Calculated properties

HSE06 on r2SCAN geometries predicts that a Ga atom (bonded to 5 O; to 4 O without the defect; 3.67 Å from the defect) at an O vacancy holding one H (charge +1; as H on metal; the missing O was bonded to 1 In and 2 Ga; nearest metals Ga at 1.8 Å, In at 2.3 Å, Ga at 3.0 Å, Ga at 3.6 Å and Ga at 3.7 Å) in non-crystalline In-Ga oxide of metal composition In:Ga = 1:5 (remark: such values missed their lab check; a learned potential made the glass; includes a lasting rearrangement of the glass) has a quadrupole coupling C_Q of ⁷¹Ga of -14.0 MHz.
LAK on r2SCAN geometries predicts that a Ga atom (bonded to 5 O; to 4 O without the defect; 2.47 Å from the defect) at interstitial H (charge -1; as a hydroxyl; nearest metals In at 2.4 Å, Ga at 2.4 Å, Ga at 2.5 Å, Ga at 2.8 Å and Ga at 3.1 Å) in amorphous In-Ga oxide (In:Ga = 1:1) (remark: such values missed their lab check; a learned potential made the glass; it may ionize in a larger cell; metals trap two of the electrons, and in HSE06 such forms are almost never as stable as charge +1) has a quadrupole coupling C_Q of ⁷¹Ga of -13.2 MHz.